Calculated properties

r2SCAN+rVV10 gives Ba4Bi2P (space group C2/m) an elastic stiffness constant C11 of 26.8 GPa, an elastic stiffness constant C12 of 18.8 GPa, an elastic stiffness constant C13 of 19.8 GPa, an elastic stiffness constant C22 of 58.8 GPa, an elastic stiffness constant C23 of 22.7 GPa and an elastic stiffness constant C33 of 58.5 GPa. r2SCAN gives Zr4Ta3 (space group I4/mmm) an ε2 at 3 eV excluding the intraband (Drude) term of 13 and an ε2 at 5 eV excluding the intraband (Drude) term of 16. r2SCAN gives Sc2RuGa2 (space group C2/m) a mean net atomic charge of Sc from Bader analysis of 1.51 e, a mean net atomic charge of Ru from Bader analysis of -1.48 e and a mean net atomic charge of Ga from Bader analysis of -0.77 e. r2SCAN+U gives Mn3Nb(PO4)6 (space group R3) a minimum phosphorus–oxygen bond distance d_min of 1.52 angstrom, a minimum manganese–oxygen bond distance d_min of 1.86 angstrom and a minimum niobium–oxygen bond distance d_min of 1.94 angstrom. r2SCAN+rVV10 predicts that K3Pm3ThSe8 (space group R-3m) has a ΔE(VB1–VB2) of 0.00 eV. r2SCAN+rVV10 gives Hg3Nb2(SO4)F10 (space group Fdd2) an effective mass of holes in the b direction of 1.5 mₑ, an effective mass of holes in the a direction of 2.0 mₑ and a hole effective mass along [001] of 8.5 mₑ. r2SCAN+rVV10 predicts that K2InAs2 (space group C2/m) has a barycentre of the filled part of the As 4s band referenced to the Fermi energy of -10.64 eV, a n(As 4p) per atom summed over filled states of 4.0 and a barycentre of the filled part of the As 4p band referenced to the Fermi energy of -2.49 eV. r2SCAN predicts that Dy2Te4O11 (space group C2/c) has an E_form of -2.01 eV per atom. r2SCAN+U predicts that BiNiAtO6 (space group P-31c) has a magnetization M of 0.00 μB/atom. r2SCAN+rVV10 shifted to the HSE06 gap predicts that Mg2GeI6 (space group P-31m) has a refractive index for 589 nm light polarised normal to the c axis of 2.47 and a nc(589 nm) of 2.38. When MoS2 (P63/mmc) is measured, the cohesive energy is 5.13 eV per atom (heats of formation). When MoS2 (molybdenite, P63/mmc) is measured, the density is 4.998 g/cm³ (299 K). r2SCAN+rVV10 gives molybdenum disulphide (space group P-6m2) a convex hull distance ΔE_hull of 25 meV/atom, an E_coh per atom of 5.02 eV per atom and a calculated density of 4.48 g cm⁻³. r2SCAN gives Sr2Rh2Zn (space group Immm) a n(Rh 4d) per atom summed over filled states of 8.9, a barycentre of the filled part of the Rh 4d band referenced to the Fermi energy of -1.65 eV, a n(Zn 3d) per atom summed over filled states of 10 and a barycentre of the filled part of the Zn 3d band referenced to the Fermi energy of -6.95 eV.